Calculated properties

V3PdCu (space group I4mm) was studied in DFT-PBEsol, where its formation enthalpy equals -0.11 eV/atom.

Within DFT (r2SCAN), MoTi5ZrN7 (space group R3m) (remark: doubtful: it includes the strain energy of another functional's geometry) is found to have a formation enthalpy of -1.70 eV/atom.

Within MACE-MPA-0 (machine-learned potential), Sc5Ni (space group P63/mmc) is found to have a formation enthalpy of -0.03 eV/atom.

Within TM, NbMo2Se4Te2 (space group P3m1) (remark: doubtful: it includes the strain energy of another functional's geometry) is found to have a formation enthalpy of -0.64 eV/atom.

Within MS0, ZrTaCoSi2 (space group I-4m2) (remark: doubtful: it includes the strain energy of another functional's geometry) is found to have a formation enthalpy of -0.37 eV/atom.

Fe2Co3Pd4 (space group C2/m) was studied in SevenNet-0 (machine-learned potential) (remark: doubtful: it relaxed to a cell whose proportions differ from the given one's by over 8%), where its formation enthalpy equals 0.01 eV/atom.

Within MACE-MPA-0 (machine-learned potential), FeAu7 (space group Fm-3m) is found to have a formation enthalpy of 0.12 eV/atom.

CuInSbTe4 (space group Imma) was studied in PBEsol+D3(BJ) (remark: doubtful: it includes the strain energy of another functional's geometry), where its formation enthalpy equals -0.01 eV/atom.

Within RPA@PBEsol, W2CrMn (space group Fm-3m) (remark: doubtful: it includes the strain energy of another functional's geometry) is found to have a formation enthalpy of 0.11 eV/atom.

UPdBi2 (space group P4/nmm) was studied in mBEEF (remark: doubtful: it includes the strain energy of another functional's geometry), where its formation enthalpy equals -0.17 eV/atom.

Ca2AgSbS4 (space group Imma) (62% unlike-species pairs, Imma ordering) was studied in DFT-PBEsol, where its formation enthalpy equals -1.13 eV/atom.

Zr3TiSe (space group Pm-3m) was studied in hybrid DFT (HSE06) (remark: doubtful: it includes the strain energy of another functional's geometry), where its formation enthalpy equals -0.05 eV/atom.

Within SCAN+rVV10, Nb2MoO8 (space group C2/m) (remark: doubtful: it includes the strain energy of another functional's geometry) is found to have a formation enthalpy of -2.64 eV/atom.

Within SevenNet-0 (machine-learned potential), Y2TaP3O (space group Immm) is found to have a formation enthalpy of -1.41 eV/atom.

Within DFT-PBEsol, BaScAlO4 (space group Imma) is found to have a formation enthalpy of -3.01 eV/atom.

Ga8Pb (space group I4/mmm) was studied in r2SCAN+SOC (remark: doubtful: it includes the strain energy of another functional's geometry), where its formation enthalpy equals 0.18 eV/atom.

Within hybrid DFT (HSE06), Mo3Ag (space group Pm-3n) (remark: doubtful: it includes the strain energy of another functional's geometry) is found to have a formation enthalpy of 0.53 eV/atom.

Within r2SCAN-L, IrSb3Se3S5 (space group Cm) (remark: doubtful: it includes the strain energy of another functional's geometry) is found to have a formation enthalpy of -0.27 eV/atom.

Within DFT (r2SCAN), HgCd4S2Te3 (space group R3m) is found to have a formation enthalpy of -0.53 eV/atom.

Within hybrid DFT (HSE06), Zr2NbRh2 (space group Immm) is found to have a formation enthalpy of -0.62 eV/atom.

Within MACE-MPA-0 (machine-learned potential), Ca4Rh2Au2CN (space group I4/mmm) is found to have a formation enthalpy of -0.59 eV/atom.

LiIn3P2Te2 (space group P-4m2) was studied in PET-MAD-S 1.6+D3(BJ) (machine-learned potential), where its formation enthalpy equals -0.56 eV/atom.

NaYIn2Cl6 (space group R3) was studied in PET-OMat-S (machine-learned potential), where its formation enthalpy equals -1.81 eV/atom.

ZnSnSeTe (space group Amm2) was studied in r2SCAN+rVV10, where its formation enthalpy equals -0.13 eV/atom.